Simulation summary

[PBEsol] Sc2InAuO6 (space group P-1): volume = 11.6 Å³/atom
[WC] TiMo2 (space group Cmmm): electronic density of states near the Fermi level (within about 0.2 eV) = 1.118 states/eV per atom
[r2SCAN+D3(BJ)] Ba2ScO3Cl (space group P4/nmm): total (electronic + ionic) dielectric constant = 15.6
[PBEsol] Mg3Y3CuSi2 (space group P-62m) (remark: without LO-TO splitting): highest phonon wavenumber at q = 0 (without LO–TO splitting) = 303 cm⁻¹